| Crystal | Space group | System | Theory | Remark | Result |
|---|---|---|---|---|---|
| NbPtAl2 | P4/mmm, no. 123 | +1.5% axial strain in the [001] direction | DFT (r2SCAN) | doubtful | total energy per atom referenced to zero strain 0.276 meV atom⁻¹ |
| Ga4NAs3 | Cm | - | PET-OMAD-S (machine-learned potential) | - | E_form -0.22 eV per atom |